half-Heusler VCoSn by r²SCAN (remark: signs depend on the cell's orientation) => ionic contribution to the Pockels coefficient r41 -1.00 pm/V
AuGaO2 [R-3m], at 300 kelvin by r²SCAN => κL along a in a single 100 nm grain 13 W/(m K), intragranular κ_lat along the b axis (grain size 100 nm) 13 W/(m K), lattice thermal conductivity along the c axis within a single 100 nm grain 12 W/(m K)